Computed values

Crystal, System, Functional, Remark, Thermochemical threshold Eth(0 K) [eV]
gas-phase dissociative electron attachment e⁻ + SeMe(vinyl) → Se(vinyl)⁻ + CH3, -, r²SCAN-D4//ωB97X-D3(BJ), not checked against measurements, 0.37
gas-phase dissociative electron attachment e⁻ + Sc(SiMe3)Cl2 → Sc(SiMe3)Cl + Cl⁻, -, ωB97M-V//ωB97X-D3(BJ), not checked against measurements, 1.59
gas-phase dissociative electron attachment e⁻ + Zr(NMe2)(OH)3 → Zr(NMe2)(OH)2 + OH⁻, -, r²SCAN-D4//ωB97X-D3(BJ), not checked against measurements, 3.56
dipolar dissociation (DD) channel e⁻ + WF2(OH) → F⁻ + [WF(OH)]⁺ + e⁻ (gas phase), -, r²SCAN-D4//ωB97X-D3(BJ), not checked against measurements; a ground state's spin is unsure, 9.76
gas-phase EI fragmentation pathway TiF4 + e⁻ → TiF3 + F⁺ + 2e⁻, -, r²SCAN-D4//ωB97X-D3(BJ), not checked against measurements, 23.54
Br atom elimination from TaOBr2 upon gas-phase electron capture to leave the TaOBr⁻ anion, -, B2GP-PLYP-D3(BJ)//ωB97X-D3(BJ), "not checked against measurements; includes a large, rough spin-orbit shift", 2.81
gas-phase dissociative ionization e⁻ + Si2 → Si⁺ + Si + 2 e⁻, parent molecule: disilicon, B2GP-PLYP-D3(BJ)//ωB97X-D3(BJ), not checked against measurements, 11.20
gas-phase dissociative electron attachment e⁻ + BCl2(NMe3) → BCl2⁻ + NMe3, -, PBE0-D3(BJ)//ωB97X-D3(BJ), not checked against measurements, 0.30
the gas-phase dissociative ionization e⁻ + Ir(C5Me5)(C2H4) → Ir(C2H4)⁺ + C5Me5 + 2 e⁻, -, B2GP-PLYP-D3(BJ)//ωB97X-D3(BJ), not checked against measurements, 12.05
gas-phase dissociative electron attachment e⁻ + Ru(MeCp) → Ru + MeCp⁻, -, PBE0-D3(BJ)//ωB97X-D3(BJ), not checked against measurements; an atom's spin-orbit lowering may be too small, 1.48
the gas-phase dissociative ionization e⁻ + AlF3(NCMe) → AlF2(NCMe) + F⁺ + 2 e⁻, NCMe: acetonitrile, B2GP-PLYP-D3(BJ)//ωB97X-D3(BJ), not checked against measurements, 24.50
gas-phase EI fragmentation pathway GaOCl + e⁻ → GaCl + O⁺ + 2e⁻, -, B2GP-PLYP-D3(BJ)//ωB97X-D3(BJ), not checked against measurements, 16.79
gas-phase dissociative electron attachment e⁻ + SiCl2(NEtMe) → SiCl2 + NEtMe⁻, -, B2GP-PLYP-D3(BJ)//ωB97X-D3(BJ), not checked against measurements, 1.75
reaction Nb(OH)(g) + e⁻ → Nb⁺(g) + OH(g) + 2e⁻, -, PBE0-D3(BJ)//ωB97X-D3(BJ), not checked against measurements; an atom's spin-orbit lowering may be too small, 11.46
gas-phase ion-pair formation e⁻ + Si(O)MeF → SiMeF⁺ + O⁻ + e⁻, -, r²SCAN-D4//ωB97X-D3(BJ), not checked against measurements, 13.43
gas-phase ion-pair formation e⁻ + HfCl2(NEtMe) → HfCl(NEtMe)⁺ (rearranged) + Cl⁻ + e⁻, -, B2GP-PLYP-D3(BJ)//ωB97X-D3(BJ), not checked against measurements, 7.83